Calculated properties

crystal; system; functional; remark; In 3d core-level shift (CLS) from the mean In binding energy in the pristine film [eV]
amorphous In-Zn oxide (In:Zn = 5:1); "In atom (with a share of the trapped electrons; neighbours O at 2.16, 2.26, 2.28 and 2.29 Å; nearest metal In at 2.86 Å; 1.73 Å from the defect) at an O vacancy with one H 2.1 Å away (charge -1; as H on metal; the missing O was bonded to 3 In; the metals nearest to the vacant site are In at 1.7 Å, In at 1.8 Å, In at 2.2 Å, In at 3.6 Å and In at 3.9 Å)"; HSE06 ΔSCF on r2SCAN geometries; "not checked against measurements; a learned potential made the glass; the structure isn't a minimum in HSE06; metals trap two of the electrons, and in HSE06 such forms are almost never as stable as charge +1; without the cell's charged background, about 0.2 eV higher per unit of positive charge"; 0.08